First-principles data

DFT-LDA run on zirconium ditelluride (space group P6₃mc) finished: cell volume per atom = 28.3 Å3/atom
r2SCAN+rVV10 run on RhCu₁₁ (space group C2/m) finished: cell volume per atom = 11.5 Å3/atom
r2SCAN meta-GGA run on Pb₃MgS₄ (space group P4/mmm) finished: cell volume per atom = 24.8 Å3/atom
CHGNet 0.3.0 (machine-learned potential) run on CdGd3O (space group R-3m), -3% uniaxial strain along [0001] finished: cell volume per atom = 23.6 Å3/atom
GGA-PBEsol run on K3In2Br5 (space group I4/mmm), -1.2% biaxial strain in the (100) plane finished: cell volume per atom = 34.3 Å3/atom
HSE06 hybrid DFT run on Hf₂O (space group P4₂/mnm) finished: cell volume per atom = 15.5 Å3/atom
PET-OMat-S (machine-learned potential) run on Ti₃Co₂Cu₂Al (space group Pmm2) finished: cell volume per atom = 13.7 Å3/atom
MS0 run on CdCu2I4 (space group I-42m) finished: cell volume per atom = 33.2 Å3/atom